We ran mBEEF on SrAuTeF in P4/nmm, no. 129 and found that its formation energy per atom is -2.03 eV/atom.
When TiMn2Cd in P4/mmm, no. 123 is calculated with TM (remark: doubtful: it includes the strain energy of another functional's geometry), the formation energy per atom is 0.11 eV/atom.
When IrAgNi2Al4 in I4mm is calculated with DFT-HSE06, the formation energy per atom is -0.59 eV/atom.
We ran DFT-r2SCAN on Ir4In3Pb3 in P2/m, no. 10 and found that its formation energy per atom is 0.04 eV/atom.